r²SCAN+rVV10 predicts that Sb2Te3 (R-3m) (tetradymite structure, in shear on (0001) along [1-100], other stresses relaxed) has a distance between the Sb-Te neighbours that the load stretches most (at 0% shear strain) of 3.005 Å, a distance between the Sb-Te neighbours that the load stretches most (at 1.4% shear strain) of 3.004 Å, a distance between the Sb-Te neighbours that the load stretches most (at 3.5% shear strain) of 3.007 Å, a distance between the Sb-Te neighbours that the load stretches most (at 4.4% shear strain) of 3.006 Å, a distance between the Sb-Te neighbours that the load stretches most (at 5.2% shear strain) of 3.007 Å and a distance between the Sb-Te neighbours that the load stretches most (at 6.1% shear strain) of 3.006 Å.